r2SCAN gives a Ga atom (with a share of the trapped electrons; neighbours O at 1.87, 1.87 and 1.94 Å; nearest metal Ga at 2.39 Å; 1.63 Å from the defect) at an O vacancy with one H 2.2 Å away (charge -1; as H on metal; the missing O was bonded to 2 Ga and 1 Zn; the metals nearest to the vacant site are Ga at 1.6 Å, Ga at 1.7 Å, Zn at 2.4 Å, Ga at 3.0 Å and Ga at 3.1 Å) in a-GaZnO (Ga:Zn = 5:1) (remark: not checked against measurements; a learned potential made the glass; metals trap two of the electrons; without the cell's charged background, about 0.2 eV higher per unit of positive charge; with the core hole its sign may differ) an initial-state ΔBE(Ga 1s) vs. the Ga mean in the defect-free film of 0.10 eV and an initial-state Ga 1s core-level binding energy shift relative to the same atom in the defect-free structure of -0.04 eV.